Computed values

Within rev-vdW-DF2//r2SCAN+rVV10, the etch step (*Si)2(*SiH)SiH + F2(g) → (*Si)2(*SiH)SiF + HF(g) (F2 replacing H) on H-terminated Si(100)-(2×1), one H per dimer atom (in-plane supercell area: 1.18 nm2) (remark: r2SCAN+rVV10 missed its lab check on barriers; a lower path may exist; no saddle was found) is found to have an overall energy barrier, desorption included (largest energy rise from any state to any later state) of 0.34 eV.